We ran DFT (r2SCAN) on a near-interface O vacancy complexed with 2 F atoms for SiO<sub>2</sub> on the polar faces of GaN (1.4 Å into amorphous SiO<sub>2</sub> from interface 2 (N face, (000-1), of GaN)) (remark: one site in one model; shallow levels aren't counted) and found that its stable charge state across the GaN band gap is 0.00 e.
We ran harmonic transition-state theory on r2SCAN+rVV10//rev-vdW-DF2 on the reaction Ru(CH3)Cp(CO)2* → Ru(CH3)Cp(CO)* + CO* on Ru(0001) precovered with 7.5 CO per nm² (cell cross-section 1.59 nm^2) (remark: the same calculation in rev-vdW-DF2 missed its lab check on clean surfaces' barriers; may be too fast, as any rise to the separated fragments isn't counted) and found that its log10(k<sub>1</sub>/s⁻¹), forward step, T = 200 °C is 8.7, its log10(k<sub>1</sub>/s⁻¹), forward step, T = 300 °C is 9.4, its log10(k<sub>1</sub>/s⁻¹), forward step, T = 400 °C is 10.0 and its decadic logarithm of the reactive sticking coefficient at 300 °C in the absence of blocking by the layer is 0.0.
When the Sr<sub>Hf</sub>–H<sub>i</sub> complex in HZO (HfZrO<sub>4</sub>) in Pc, monoclinic (polar orthorhombic phase, Hf and Zr in alternate (001) planes, charge 0, spin 1/2, about C1 symmetry, nucleus: O with 1 O at 2.08 Å, 1 Hf at 2.09 Å, 1 Zr at 2.10 Å and 1 Sr at 2.32 Å, with the most spin) is calculated with r2SCAN on HSE06 geometries (remark: this charge is never the stable one), the ¹⁷O quadrupole coupling constant is -8.99 MHz and the spin-up minus spin-down electron count in the atom's Voronoi cell is 0.560 electrons.
We ran RPBE//rev-vdW-DF2 on the reaction CH3CH2I* → CH2CH2I* + H* on Ir(111) precovered with 2.9 PF3 per nm² (1.03 nm² cell) (remark: not checked against measurements) and found that its reaction energy with each species adsorbed separately is 0.73 eV.